DFT results

According to r2SCAN+U+rVV10, trigonal TlMnSbCl<sub>6</sub> [P312, No. 149] has a largest spin magnetic moment in an atom-centered sphere of 4.50 Bohr magnetons.
According to r2SCAN+U, tetragonal Fr<sub>2</sub>MnF<sub>4</sub> [I4/mmm, No. 139] has a largest spin magnetic moment in an atom-centered sphere of 4.22 Bohr magnetons.
At the DFT (r2SCAN) level, orthorhombic Gd<sub>2</sub>O<sub>2</sub>(CO<sub>3</sub>) (gadolinium oxycarbonate) [Cmcm, No. 63] shows a largest spin magnetic moment in an atom-centered sphere of 6.87 Bohr magnetons and an energy of the most stable non-altermagnetic spin configuration with respect to the most stable altermagnetic one of -2.8 meV per magnetic atom.
At the r2SCAN+U level, tetragonal NiTiTaO<sub>6</sub> [P4<sub>2</sub>nm, No. 102] shows a largest spin magnetic moment in an atom-centered sphere of 1.05 Bohr magnetons and an energy of the most stable non-altermagnetic spin configuration with respect to the most stable altermagnetic one of -17 meV per magnetic atom.
At the r2SCAN+U level, monoclinic MnTiO<sub>4</sub> [P2/c, No. 13] shows a largest spin magnetic moment in an atom-centered sphere of 2.59 Bohr magnetons.
At the DFT (r2SCAN) level, tetragonal YMnPdSi<sub>2</sub> [I-4m2, No. 119] shows a largest spin magnetic moment in an atom-centered sphere of 3.54 Bohr magnetons.
At the r2SCAN+rVV10 level, orthorhombic TcCl<sub>2</sub>F<sub>2</sub> [Immm, No. 71] shows a largest spin magnetic moment in an atom-centered sphere of 1.31 Bohr magnetons.
According to DFT (r2SCAN), orthorhombic TlMnTiS<sub>3</sub> [Cmcm, No. 63] has a largest spin magnetic moment in an atom-centered sphere of 3.79 Bohr magnetons.
According to r2SCAN+rVV10, monoclinic LiInUSe<sub>3</sub> [P2<sub>1</sub>/m, No. 11] has a largest spin magnetic moment in an atom-centered sphere of 1.98 Bohr magnetons.
According to DFT (r2SCAN), Hf2Co2Ni5 [C2/m] has a largest spin magnetic moment in an atom-centered sphere of 1.62 Bohr magnetons and an energy of the most stable non-altermagnetic spin configuration with respect to the most stable altermagnetic one of -135 meV per magnetic atom.
According to DFT (r2SCAN), tetragonal MgZrCr [P4/nmm, No. 129] has a largest spin magnetic moment in an atom-centered sphere of 2.54 Bohr magnetons.
At the DFT (r2SCAN) level, orthorhombic TlFe<sub>2</sub>S<sub>2</sub> [Cmcm, No. 63] shows a largest spin magnetic moment in an atom-centered sphere of 2.94 Bohr magnetons.